DFT results

| Formula | Space group | System | Theory | Remark | Result |
|---|---|---|---|---|---|
| trigonal MoP (molybdenum phosphide) | P3m1, #156 | Fe at the Mo position, 1-in-18 replacement | DFT (LDA) | doubtful: it includes the strain energy of another functional's geometry | energy of substitution 1.2 eV |
| tetragonal V2In | I4/mmm, #139 | (110) slab, 11.2 Å thick layer | DFT-PBEsol | - | density of states N(E) averaged over approximately EF ± 0.2 eV 1.035 states/eV per atom |
| TiRh5Ga4 | P4/mmm | (110) surface, 4.2 Å film | DFT-HSE06 | doubtful: it includes the strain energy of another functional's geometry | surface energy σ 1.7 J/m^2 |
| CaZn2GaAl | - | thin (100)-oriented layer, ~10 Å slab cut parallel to the {100} planes of the tetragonal parent structure | DFT-r2SCAN | - | density of states N(E) averaged over approximately EF ± 0.2 eV 0.369 states/eV per atom |
| tetragonal Y2NBi | P4/nmm, #129 | (100) slab, 9.0 Å thick layer | DFT-r2SCAN | - | ⟨dNN⟩ 2.441 Å; film thickness (nucleus to nucleus) 7.160 Å; shortest interatomic distance d_min 2.142 Å |
| monoclinic Sn4S3Se4Te | Pm, #6 | neutral S-on-Se antisite (site 2 of 4), vs. pure elements, 24 atoms/cell | HSE06+D3(BJ) | doubtful: it includes the strain energy of another functional's geometry | energy of formation -0.2 eV |
| Au4Si | - | thin (110)-oriented layer, ≈8-Å-thick layer | HISS+SOC | - | calculated VBM–CBM gap 0.0 eV |
| tetragonal Ge2SiN4 | I-42d, #122 | Al at the Ge position, 25% Al-doped | mTASK | - | cell spin magnetic moment 1 μ_B; largest local spin magnetic moment μ_spin 0.128 μ_B |
| monoclinic NbPt7 | C2/m, #12 | neutral Nb-on-Pt antisite (next to 2 Nb and 10 Pt), 32-site supercell | DFT-r2SCAN | - | density of states N(E) averaged over approximately EF ± 0.4 eV 0.699 states/eV per atom |
| trigonal Na2ZrF6 (sodium hexafluorozirconate) | P-31m, #162 | - | DFT-HSE06 | - | calculated maximum bandgap in the neighbourhood of the Fermi energy 9.400 eV; calculated gap between the highest occupied and lowest unoccupied levels 9.400 eV |
| rhombohedral Sr3InCrO6 | R-3c, #167 | - | DFT-r2SCAN | not the ground state | largest local spin magnetic moment μ_spin 2.545 μ_B |
| trigonal Zn2InSb2 | P-3m1, #164 | (10-11) slab, 13.4 Å thick layer | DFT-r2SCAN | - | surface energy σ 0.3 J/m^2 |
| GaAlSb2 | P-4m2 | - | mTASK | - | calculated maximum bandgap in the neighbourhood of the Fermi energy 1.506 eV; calculated gap between the highest occupied and lowest unoccupied levels 1.506 eV |
| SrWO4 (strontium tungstate) | - | thin (010)-oriented layer, slab thickness of about 12 Å, indexed in the ordered cell, O atoms nearest the surface replaced with S | TASK | - | calculated VBM–CBM gap 2.5 eV |
| tetragonal Fe6CoPd3Ni2 | P4mm, #99 | - | BEEF-vdW | - | density of states N(E) averaged over approximately EF ± 0.4 eV 0.834 states/eV per atom; spin polarization around the Fermi energy -62.51 %; largest local spin magnetic moment μ_spin 2.886 μ_B |
| α-lithium oxide | - | Sn at the Li position, 1-in-16 replacement | DFT-r2SCAN | - | cell spin magnetic moment 1 μ_B; largest local spin magnetic moment μ_spin 0.145 μ_B |
| orthorhombic HfTi4Mo3Si8 | Pmm2, #25 | As at the Si position (site 2 of 4), 1-in-16 replacement | DFT-HSE06 | - | density of states N(E) averaged over approximately EF ± 0.4 eV 0.381 states/eV per atom |
| InGaS3 | P61 | Hf substituting for In, 1 in 6 | DFT-r2SCAN | - | cell spin magnetic moment 1 μ_B; largest local spin magnetic moment μ_spin 0.262 μ_B |
| tetragonal CaPd2Zn2 | I4/mmm, #139 | (100) slab, 8.2 Å thick layer | BEEF-vdW | - | vacuum work function 3.9 eV |
| SrCa3Cu4 | P3m1 | (11-20) surface, 4.2 Å film | HISS | doubtful: it includes the strain energy of another functional's geometry | surface energy σ 0.7 J/m^2 |
| ZrCo2As2 | P4/nmm | (100) surface, 7.9 Å film | PBEsol+DMFT | - | largest paramagnetic-state d-shell local moment at long times 0.313 μ_B; maximum instantaneous local moment of a d shell 1.437 μ_B; quasiparticle mass enhancement 1.361 |
| trigonal Mg7Pd2Ag | P3m1, #156 | (11-20) slab, 9.2 Å thick layer | MACE-MPA-0 (machine-learned potential) | - | surface energy σ 0.6 J/m^2 |
| monoclinic Hf5MnSb2 | C2/c, #15 | neutral missing Hf atom (15-fold site), vs. pure elements, 32 atoms/cell | SevenNet-l3i5 (machine-learned potential) | - | energy of formation 2.0 eV |
| orthorhombic AgHgSI | Pmma, #51 | - | DFT-PBEsol | doubtful: it relaxed to a cell whose proportions differ from the given one's by over 8% | formation energy per atom -0.3 eV atom⁻¹ |
| hexagonal Ca3Mg4 | P63/m, #176 | (0001) slab, 10.9 Å thick layer | DFT-HSE06 | doubtful: it includes the strain energy of another functional's geometry | surface energy σ 0.5 J/m^2 |
| monoclinic InGaAl8As4Sb6 | Pm, #6 | - | DFT-r2SCAN | - | atomic volume 27 Å³ per atom |
| trigonal In2Ga4As3Sb3 | P31m, #157 | Si at the As position, 1-in-9 replacement | DFT-HSE06 | doubtful: it includes the strain energy of another functional's geometry | energy of substitution 1.6 eV |
| Hf3In4 | P4/mbm | Nb substituting for Hf (10-fold site), 1 in 12 | DFT-HSE06 | - | density of states N(E) averaged over approximately EF ± 0.4 eV 0.558 states/eV per atom |
| tetragonal Bi2CuO4 (copper bismuth oxide) | I4/mmm, #139 | - | r2SCAN+D3(BJ)-ATM | - | density of states N(E) averaged over approximately EF ± 0.4 eV 0.228 states/eV per atom |
| Tl5Br4I | C2/m | - | DFT-HSE06 | - | atomic volume 40 Å³ per atom |
| NiS2 (nickel disulfide) | - | Pt at the Ni position in a sheet, 1-in-8 replacement | r2SCAN+rVV10 | - | energy of substitution 0.0 eV |
| trigonal Y2SSeH2 | P-3m1, #164 | neutral missing H atom, 54-site supercell | SCAN+rVV10 | - | cell spin magnetic moment 1 μ_B; largest local spin magnetic moment μ_spin 0.162 μ_B |